{"formula": "O3Pb2(11-20) surface", "sg": "R-3, no. 148", "case": "film 5.8 angstroms in thickness", "xc": "r2SCAN", "calculated electronic band gap [eV]": 1.7}
{"formula": "NbS8Ta2W", "sg": "P-6m2, no. 187", "case": "neutral hydrogen in an interstitial position, pure-element reservoirs, 36-atom supercell", "xc": "r2SCAN+D3(BJ)", "defect formation enthalpy ΔHf [eV]": -0.6}
{"formula": "Pt4Zn3Ga", "sg": "I4/mmm", "xc": "PET-OMat-S (machine-learned potential)", "remark": "without LO-TO splitting", "highest-frequency Γ mode without LO–TO splitting [cm⁻¹]": 213}
{"formula": "Bi3LuO6", "sg": "R-3, no. 148", "case": "selenium substitutional on oxygen (4-fold site), on 1 of 24 sublattice sites", "xc": "HLE17", "calculated largest energy gap near the Fermi level [eV]": 2.784, "calculated ε(lowest unoccupied) − ε(highest occupied) [eV]": 2.784}
{"formula": "Al3As2GaP2", "sg": "P-4m2, no. 115", "case": "neutral antisite aluminum on the arsenic sublattice, pure-element reservoirs, 32-atom supercell", "xc": "r2SCAN", "remark": "doubtful", "defect formation enthalpy ΔHf [eV]": 4.0}
{"formula": "Ag2F5Zn(001) surface", "sg": "Cmcm, no. 63", "case": "film 15.9 angstroms in thickness", "xc": "r2SCAN", "E_vac − EF [eV]": 7.0}
{"formula": "Zr6PtSb2", "sg": "P31m", "case": "As substituting for Sb, 1 in 12", "xc": "MS-B86bl", "remark": "doubtful: it includes the strain energy of another functional's geometry", "energy of substitution [eV]": -0.5}
{"formula": "suredaite (PbS3Sn)", "case": "(010)-oriented surface, film 7.8 angstroms in thickness", "xc": "PBEsol", "average distance from each atom to its closest neighbor [Å]": 2.466, "geometric slab thickness excluding atomic radii [Å]": 8.380, "shortest interatomic contact [Å]": 2.369}
{"formula": "CrCuAl2", "sg": "P4/mmm", "xc": "r2SCAN+rVV10", "density of states N(E) averaged over approximately EF ± 0.4 eV [states/eV per atom]": 0.454, "spin polarization near the Fermi level [%]": 14.68, "largest local magnetic moment (spin contribution) [μB]": 2.619}
{"formula": "Cr5W4", "sg": "I4/mmm, no. 139", "case": "neutral chromium vacancy (14-fold site), 27-atom supercell, Cr-rich conditions", "xc": "HSE06", "remark": "doubtful: it includes the strain energy of another functional's geometry", "defect formation enthalpy ΔHf [eV]": 2.6}
{"formula": "Ba3Mg4Zn2Sb6", "sg": "P31m", "xc": "PET-OMat-S (machine-learned potential)", "polycrystalline shear wave velocity [km s⁻¹]": 2.115, "elastic Debye temperature θD [K]": 220.1}
{"formula": "Hf3TiTe8", "sg": "R-3m", "xc": "rVV10", "atomic volume [Å³/atom]": 31}
{"formula": "Al2Cu2S3Te", "sg": "C2, no. 5", "xc": "HSE06", "calculated largest energy gap near the Fermi level [eV]": 2.441, "calculated ε(lowest unoccupied) − ε(highest occupied) [eV]": 2.441}
{"formula": "Al2Ni4ScZr", "sg": "P-6m2, no. 187", "xc": "LDA", "remark": "doubtful: it includes the strain energy of another functional's geometry", "formation energy [eV/atom]": -0.6}
{"formula": "Au8In3La3", "sg": "P-1, no. 2", "case": "neutral gold vacancy (5-fold site), simulation box of 28 atoms", "xc": "PBEsol", "average nearest-neighbor outward relaxation at the defect site [Å]": -0.393, "largest atomic shift in the host crystal [Å]": 1.394}
{"formula": "Ag2In(010) surface", "sg": "Pnma, no. 62", "case": "film 8.4 angstroms in thickness", "xc": "rev-vdW-DF2", "remark": "doubtful", "density of states N(E) averaged over approximately EF ± 0.2 eV [states/eV per atom]": 0.308}